| formula | case | functional | remark | result |
|---|---|---|---|---|
| H-terminated Si(110) except at the reaction site | reaction Si3H8(g) → Si2H5* + SiH3* (dissociative adsorption) at two bonded surface atoms (bare Si and bare Si), 1.25 nm² cell | transition-state theory on rev-vdW-DF2//r²SCAN+rVV10 | r2SCAN+rVV10 missed its lab check on barriers; a lower path may exist | log10 of the rate coefficient in s⁻¹ for crossing the barrier out of the adsorbed state at 800 °C 10.5; log10 of the rate coefficient in s⁻¹ for crossing the barrier out of the adsorbed state at 1000 °C 10.8 |
| amorphous In-Ga-Zn oxide (In:Ga:Zn = 4:1:1) | O atom (bonded to 3 In at 2.04 to 2.10 Å), defect-free, quenched sample 3 | HSE06 on r²SCAN geometries | such values missed their lab check; a learned potential made the glass | ¹⁷O QCC (C_Q) 5.24 MHz |
| W at the Σ7 (21-30) symmetric tilt boundary about [0001] in hcp Ru | substituting for Ru, 3.28 solute atoms per nm² | LAK + Landauer transport | the same calculation in r2SCAN missed its lab check on pure metals' clean boundaries; may not be converged | change in specific resistance relative to the clean grain boundary 0.132 fΩ m²; RA product 0.711 fΩ m²; average probability of electron reflection 51.0 %; Landauer conductance per unit cross-sectional area 0.7178 ×10¹⁵ S/m² |
| anatase-phase TiO2 in which silicon replaces 1 of the titanium atoms in 8 formula units | (101) film at +2% biaxial strain, space group Cm | r²SCAN+rVV10 | not checked against measurements | Si effective coordination number 5.9; maximum displacement d_max of Si from its ideal site 0.01 Å; maximum displacement d_max of O from its ideal site 0.22 Å |